Calculated properties

At the GW (G₀W₀@r2SCAN) level, arsenic dioxide (AsO2) [Pnma, No. 62] shows a calculated band-gap energy of 6.72 eV. According to r2SCAN+rVV10, Ra2TeF2 [I4/mmm, No. 139] has a V_zz(Ra) of 12.2 ×10²¹ V/m², a quadrupole asymmetry parameter for radium of 0.00, a V_zz(Te) of 3.82 ×10²¹ V/m², a quadrupole asymmetry parameter for tellurium of 0.00, a V_zz(F) of 0.196 ×10²¹ V/m² and a quadrupole asymmetry parameter for fluorine of 0.00.